DFT results

We ran HSE06 on Va_Pt (q = 0) in Ca2Pt3Zn (space group R-3m) (supercell of 24 atoms) and found that its density of states within about 0.4 eV of the Fermi level is 0.288 states/eV per atom. When O_N (site 2 of 2) in Zr3Ti2TaN6 (space group C2/m) (1 of 18 replaced) is calculated with r²SCAN+SOC, the density of states within about 0.4 eV of the Fermi level is 0.384 states/eV per atom. We ran PBEsol on Ag_Cu in PdCuSn4 (space group Fmmm) (1 of 4 replaced) and found that its density of states within about 0.4 eV of the Fermi level is 0.415 states/eV per atom. We ran HSE06 on Ca5Ag2Al (space group Fmmm) and found that its density of states within about 0.4 eV of the Fermi level is 0.528 states/eV per atom. We ran r²SCAN+SOC on Hg_Au in LaAuGa2Al4 (space group P4/mmm) (dopant: Hg, 25%) and found that its density of states within about 0.4 eV of the Fermi level is 0.250 states/eV per atom. When CrTiWN3 (space group P3m1) is calculated with vdW-DF2, the density of states within about 0.4 eV of the Fermi level is 0.559 states/eV per atom. When Zr_Sc (site 2 of 3) in Sc3HfC2Sb2 (space group P3m1) (1 of 12 replaced) is calculated with r²SCAN, the density of states within about 0.4 eV of the Fermi level is 0.442 states/eV per atom. When Mg_i (q = 0) in Ba2Mg3Al (space group R-3m) (supercell of 24 atoms) is calculated with PBEsol, the density of states within about 0.4 eV of the Fermi level is 0.723 states/eV per atom.